Computed values

Calculations on tetragonal CaLa$_{2}$NZn [P4/mmm, tetragonal] with r²SCAN+rVV10 yield a colour parameter L* of 74, an a* of -3, a b* of 0.00 and a CIELAB chroma C* of 3.
Calculations on cubic GaIrNiZn [F$\bar{4}$3m, cubic] with r²SCAN yield a colour parameter L* of 78, an a* of 0.00, a b* of 4 and a CIELAB chroma C* of 4.
With r²SCAN, we obtain for CaAuZn [Imm2] a colour parameter L* of 83, an a* of -1, a b* of -4 and a CIELAB chroma C* of 4.
With r²SCAN, we obtain for monoclinic NiZr$_{2}$ [C2/m, monoclinic] a colour parameter L* of 81, an a* of -2, a b* of 3 and a CIELAB chroma C* of 4.
Calculations on orthorhombic GeLa$_{3}$Pd$_{3}$ [Imm2, orthorhombic] with r²SCAN yield a colour parameter L* of 77, an a* of 2, a b* of 6 and a CIELAB chroma C* of 6.
With r²SCAN, we obtain for monoclinic Mo$_{2}$Pd$_{5}$Pt$_{5}$ [C2/m, monoclinic] a colour parameter L* of 88, an a* of 0.00, a b* of 1 and a CIELAB chroma C* of 1.
With r²SCAN, we obtain for inverse Heusler CoFe$_{2}$Ge a colour parameter L* of 82, an a* of -5, a b* of 8 and a CIELAB chroma C* of 10.
With r²SCAN+U, we obtain for trigonal Fe$_{2}$O$_{9}$RuSr$_{3}$ [P$\bar{3}$m1, trigonal] a colour parameter L* of 62, an a* of -9, a b* of 9 and a CIELAB chroma C* of 13.
Calculations on Hf2NiP2 [P63/mmc] with r²SCAN yield a colour parameter L* of 78, an a* of -4, a b* of 1 and a CIELAB chroma C* of 4.
With r²SCAN, we obtain for tetragonal AuIn$_{2}$Y [I4/mmm, tetragonal] a colour parameter L* of 87, an a* of 1, a b* of 5 and a CIELAB chroma C* of 5.
With r²SCAN, we obtain for tetragonal CoFe$_{4}$ [I4/mmm, tetragonal] a colour parameter L* of 78, an a* of 1, a b* of 2 and a CIELAB chroma C* of 2.
Calculations on Fe2Rh3Pd [P4/mmm] with r²SCAN yield a colour parameter L* of 82, an a* of 1, a b* of 1 and a CIELAB chroma C* of 2.
With r²SCAN, we obtain for orthorhombic Ag$_{2}$AlZn [Imm2, orthorhombic] a colour parameter L* of 85, an a* of 1, a b* of 0.00 and a CIELAB chroma C* of 1.
With r²SCAN, we obtain for B2 BePd [Pm$\bar{3}$m, cubic] a colour parameter L* of 78, an a* of 4, a b* of 8 and a CIELAB chroma C* of 9.
With r²SCAN, we obtain for trigonal CSc$_{4}$ [P$\bar{3}$m1, trigonal] a colour parameter L* of 73, an a* of -4, a b* of 2 and a CIELAB chroma C* of 5.
Calculations on rhombohedral BiSb$_{4}$Y$_{5}$ [R$\bar{3}$m, rhombohedral] with r²SCAN+rVV10 yield a colour parameter L* of 69, an a* of 0.00, a b* of 0.00 and a CIELAB chroma C* of 0.00.